r²SCAN predicts that a neutral gallium vacancy (site 1 of 3) in In4Ga3Sb7 in Cm (42-atom cell, from the pure elements) (remark: doubtful) has a formation enthalpy of 2.55 eV.

PBEsol gives a neutral nitrogen interstitial in Y2Sc2GaN5 in R3m (30-atom cell, from the pure elements) a formation enthalpy of 2.02 eV.